DFT results

We ran HSE06@PBE on a sheet of Sb4S3Te3 (Cm) (layer number N = 1) (remark: doubtful) and found that its electron affinity χ is 4.69 eV. When the point defect V_Te[0] (site 2 of 5) in Bi4P2Te5Se (P3m1) (36-site supercell) is calculated with PW91, the theoretical energy gap between occupied and unoccupied states is 0.000 eV. When In2PSb (R3m) is calculated with PET-OMAD-S (machine-learned potential), the elastic stiffness constant C44 is 17.81 GPa, the polycrystalline Poisson's ratio ν (Hill average) is 0.317, the empirically estimated Vickers hardness is 3.134 GPa, the vL (polycrystal) is 3.810 km s⁻¹, the polycrystalline transverse sound velocity is 1.973 km s⁻¹ and the Debye temperature derived from elastic moduli is 212.2 K. We ran optB86b-vdW on SbVSe4 (P2/m) and found that its magnetic moment is 0.08 μ_B/atom.